DFT results

Formula	System	Functional	Remark	+1/0 trap level above the valence band edge of 4H-SiC [eV]	0/-1 trap level above the valence band edge of 4H-SiC [eV]	0/-2 trap level above the valence band edge of 4H-SiC [eV]	-1/-2 trap level above the valence band edge of 4H-SiC [eV]
C on Si's site near the interface of nitrided SiO2 on 4H-SiC(11-20)	2.3 Å into the 4H-SiC from interface 1, at a site bonded to 3 C + 1 N	r2SCAN	one site in one model; one charge is only metastable; the same calculation in HSE06 missed its lab check	-0.49	2.80	2.90	3.00